DFT results

At the RPBE level, Zn diffusion along the (21-31) twin boundary in hcp Ru (remark: the same calculation in r2SCAN missed its lab check) shows a ΔE_seg (reference: most stable solute site in bulk Ru, negative = segregation favored) of -0.57 eV.